Simulation summary

ωB97X-D3(BJ) predicts that the gas-phase silylation Ni(CH2CHCH2)Cp + SiH2Cl2 → Ni(SiHCl2)Cp + CH3CHCH2 (remark: a ground state's spin is unsure) has a new Ni–Si bond length in the first product of 2.10 Å, a Ni-Si Mayer BO (bond formed, product 1) of 0.91 and a Hirshfeld atomic charge of nickel in product 1 of -0.02 e.
ωB97X-D3(BJ) predicts that the gas-phase silylation Ni(tmeda)Cl2 + Si2H6 → Ni(tmeda)(SiH3)Cl + SiH3Cl (tmeda: tetramethylethylenediamine) has a new Ni–Si bond length in the first product of 2.22 Å, a Ni-Si Mayer BO (bond formed, product 1) of 0.95, a Hirshfeld atomic charge of nickel in product 1 of -0.04 e, a new Si–Cl bond length in the second product of 2.05 Å, a Si-Cl Mayer BO (bond formed, product 2) of 1.13 and a Hirshfeld charge of the silicon atom in the second product of 0.34 e.
ωB97X-D3(BJ) gives the gas-phase silylation NiCl2 + SiH4 → Ni(SiH3)Cl + HCl a new Ni–Si bond length in the first product of 2.32 Å, a Ni-Si Mayer BO (bond formed, product 1) of 0.97, a Hirshfeld atomic charge of nickel in product 1 of 0.34 e, a new H–Cl bond length in the second product of 1.28 Å and a H-Cl Mayer BO (bond formed, product 2) of 0.99.